Simulation summary

According to r2SCAN+rVV10, initially bare β-Si3N4(10-10), after replacing 0.8 N per nm² by 3 Br each (1.32 nm² cell) (remark: a rebuilt layer, which a real surface needn't reach; from a provisional projection) has an avg. ICOHP (Si–N back bonds, intact), before modification, surface Si binding 1 added Br of -8.78 eV and an avg. ICOHP (Si–N back bonds, intact), after modification, surface Si bound to 1 added Br of -7.94 eV.